Computed values

## rhombohedral Ga5Al2SbAs6 [R3m], +2% [11-20] uniaxial strain
r2SCAN results
E_strained − E_unstrained: 3.248 meV atom⁻¹
uniaxial tensile stress (negative in compression): 2.165 GPa

## Na2Li2SnO4 [C2/m], +1.5% uniaxial strain along [100]
SevenNet-0 (machine-learned potential) results
E_strained − E_unstrained: 0.958 meV atom⁻¹
uniaxial tensile stress (negative in compression): 1.644 GPa

## monoclinic Cs2CaCd2Se4 [C2/m], (010) biaxial strain, ε = -3%
PET-OMAD-S (machine-learned potential) results
E_strained − E_unstrained: 8.232 meV atom⁻¹
average in-plane normal stress (+ tensile, − compressive): -1.472 GPa

## tetragonal hafnium dioxide (HfO2) [P42/nmc], (100) biaxial strain, ε = +2.4%
r2SCAN results
E_strained − E_unstrained: 10.52 meV atom⁻¹
average in-plane normal stress (+ tensile, − compressive): 5.868 GPa

## tetragonal Al2PBi [I-42d], -1.5% [001] uniaxial strain
PBEsol results
E_strained − E_unstrained: 0.979 meV atom⁻¹
uniaxial tensile stress (negative in compression): -0.803 GPa

## wurtzite MgSe [P63mc], +2% biaxial strain in the (0001) plane
PBEsol results
E_strained − E_unstrained: 4.511 meV atom⁻¹
average in-plane normal stress (+ tensile, − compressive): 1.349 GPa

## orthorhombic In3AlP3As [Amm2], (010) biaxial strain, ε = -1.2%
SCAN+rVV10 results
E_strained − E_unstrained: 3.439 meV atom⁻¹
average in-plane normal stress (+ tensile, − compressive): -1.585 GPa

## orthorhombic NbMo4Si [Amm2], ε = +2% along [001], all other strain components zero
PET-OMat-S (machine-learned potential) results
E_strained − E_unstrained: 5.584 meV atom⁻¹
uniaxial tensile stress (negative in compression): 5.565 GPa

## orthorhombic ordered Ga0.25Al0.75N [Amm2], -1% [100] uniaxial strain
r²SCAN-L results
E_strained − E_unstrained: 1.166 meV atom⁻¹
uniaxial tensile stress (negative in compression): -3.337 GPa

## tetragonal Cs2MgH4 [I4/mmm], (100) biaxial strain, ε = +2.4%
PBEsol+D3 results
E_strained − E_unstrained: 2.689 meV atom⁻¹
average in-plane normal stress (+ tensile, − compressive): 0.929 GPa

## orthorhombic Zn3Se2Te [Imm2], (001) biaxial strain, ε = +3%
r2SCAN results
E_strained − E_unstrained: 9.829 meV atom⁻¹
average in-plane normal stress (+ tensile, − compressive): 2.070 GPa

## rhombohedral Mg2Ga3AlO8 [R3m], (0001) biaxial strain, ε = -0.75%
PET-OMAD-S (machine-learned potential) results
E_strained − E_unstrained: 1.362 meV atom⁻¹
average in-plane normal stress (+ tensile, − compressive): -2.851 GPa

## trigonal LaYCu2S4 [P-3m1], (11-20) biaxial strain, ε = +0.75%
PBEsol results
E_strained − E_unstrained: 1.010 meV atom⁻¹
average in-plane normal stress (+ tensile, − compressive): 0.809 GPa

## wurtzite zinc telluride [P63mc], (10-10) biaxial strain, ε = +0.75%
bond-order (force field) results
E_strained − E_unstrained: 0.861 meV atom⁻¹
average in-plane normal stress (+ tensile, − compressive): 0.662 GPa

## hexagonal ordered Si0.5Ge0.5 [P-6m2], under biaxial strain of +1% in the (0001) plane, other dimensions fixed
r2SCAN results
E_strained − E_unstrained: 2.729 meV atom⁻¹
average in-plane normal stress (+ tensile, − compressive): 2.152 GPa

## cubic magnesium dioxide, +3% [001] uniaxial strain
MACE-MPA-0 (machine-learned potential) results
E_strained − E_unstrained: 4.003 meV atom⁻¹
uniaxial tensile stress (negative in compression): 4.349 GPa